DFT results

r²SCAN gives P trapped at a vacancy of Ta in TaN (P-62m) (lowest-energy Ta site, P coordinated to 3 N) a vibrational energy ħω of P in the fixed host (lowest of three modes) of 43 meV, a vibrational energy ħω of P in the fixed host (middle of three modes) of 43 meV and a vibrational energy ħω of P in the fixed host (highest of three modes) of 52 meV.